{"compound": "ZnInMoF6", "space_group": "P312", "method": "HSE", "theoretical Eg [eV]": 3.89}
{"compound": "BaAg2GeTeSe3", "space_group": "P1", "method": "HSE", "theoretical Eg [eV]": 0.63}
{"compound": "Li2SrCrN3", "space_group": "Pbca", "method": "HSE", "theoretical Eg [eV]": 2.31}
{"compound": "KCaLaH6", "space_group": "P-6", "method": "HSE", "theoretical Eg [eV]": 4.09}
{"compound": "Li2NpS3", "space_group": "C2/m", "method": "r²SCAN", "theoretical Eg [eV]": 1.22}
{"compound": "RhPt2Cu", "space_group": "Cmmm", "method": "HSE", "theoretical Eg [eV]": 0.00}
{"compound": "Ba2InTeSe5", "space_group": "Cmc21", "method": "HSE", "theoretical Eg [eV]": 0.00}
{"compound": "C8H16Cl2N2OPtS", "space_group": "P-1", "method": "HSE", "theoretical Eg [eV]": 4.19}
{"compound": "MnSn2F6", "space_group": "C2/c", "method": "r2SCAN+U", "theoretical Eg [eV]": 3.36}
{"compound": "Ba2Ag4BiAs3", "space_group": "P-4m2", "method": "HSE", "theoretical Eg [eV]": 0.00}
{"compound": "W2MoSe2S4", "space_group": "P3m1", "method": "HSE", "theoretical Eg [eV]": 1.00}
{"compound": "Y4Ir2InGe4", "space_group": "C2/m", "method": "r²SCAN", "theoretical Eg [eV]": 0.00}